## SmPr$_2$Rb$_3$O$_6$ in C2/m
r2SCAN shifted to the HSE06 gap results
n$_∞$: 1.86
electronic part of the relative permittivity (ε$_{el}$): 3.45
RI at 589 nm: 1.89
double refraction at long wavelengths: 0.082
double refraction for 589 nm light: 0.089
constringence: 36

## KNpO$_{11}$N$_3$ in C2/c
DFT (r2SCAN) results
G: 4.6 GPa
Young's modulus (Y): 12.6 GPa
Poisson ratio: 0.36
density ρ: 3.59 g/cm³
bulk modulus: 13.7 GPa
universal anisotropy index (5G_V/G$_R$ + K$_V$/K$_R$ − 6): 2.4

## Zn$_2$Ag$_2$SrBa in P$\bar{3}$m1
DFT (r2SCAN) results
C$_{11}$: 59.5 GPa
C$_{12}$: 43.0 GPa
C$_{13}$: 27.8 GPa
C$_{33}$: 37.7 GPa
C$_{44}$: 9.5 GPa
C$_{14}$: 0.0 GPa

## Cu$_3$NaF$_6$ in Cmmm
r2SCAN+U results
Cu 3d orbital occupancy per atom: 9.4
band center ε_3d − E$_F$ of occupied Cu states: -3.89 eV
F 2p orbital occupancy per atom: 5.7
band center ε_2p − E$_F$ of occupied F states: -5.85 eV

## monoclinic lithium hexafluorogallate
DFT (r2SCAN) results
convex hull distance ΔE$_{hull}$: 0.0 meV atom⁻¹
E$_{coh}$ per atom: 4.38 eV/atom
density ρ: 3.40 g/cm³

## SnIn$_2$Sr in P2$_1$/m
hybrid DFT (HSE06) results
calculated bandgap: 0.00 eV

## SnIr$_2$P in P2$_1$/c
DFT (r2SCAN) results
P 3p orbital occupancy per atom: 3.3
band center ε_3p − E$_F$ of occupied P states: -6.01 eV

## Co$_8$NbZr$_3$ in R3m
DFT (r2SCAN) results
remark: metallic, and in good metals electrons carry most of the heat
B/G: 2.31
speed of sound (longitudinal): 5.71 km s⁻¹
shear-wave speed c$_s$: 2.99 km s⁻¹
Debye sound velocity v$_D$: 3.35 km s⁻¹
Debye temperature θ$_D$: 417 K
minimal lattice thermal conductivity (k$_{min}$): 1.1 W/(m·K)